First-principles data

formula; space group; system; functional; proportion of bismuth p states at the bottom of the conduction band of a free-standing single layer [%]; O s contribution to the monolayer conduction band minimum [%]; proportion of oxygen p states at the bottom of the conduction band of a free-standing single layer [%]
bismuth oxide; P2/c; orbitals: Bi O; r²SCAN+D4; 62; 4; 13